When a lone Ti ad-atom on Rh(100) is calculated with r2SCAN+rVV10 (remark: the program warned about an electronic state), the distance to the nearest Rh atom (at the easiest hop's saddle) is 2.15 Å, the height above the clean surface's outermost atom (at the easiest hop's saddle) is 1.66 Å, the Bader charge (at the easiest hop's saddle) is 1.20 e and the magnitude of its Hirshfeld spin moment (at the easiest hop's saddle) is 0.00 μB.